First-principles data

| Compound | Symmetry | System | Method | Minimum optical phonon frequency ω_min at the Γ point (imaginary modes negative) [cm⁻¹] | Average ε_∞ | Polarization-averaged long-wavelength refractive index |
|---|---|---|---|---|---|---|
| Sr2H3I | P-3m1 | +1% uniaxial strain along [1-100] | PBE | 65.86 | 4.535 | 2.129 |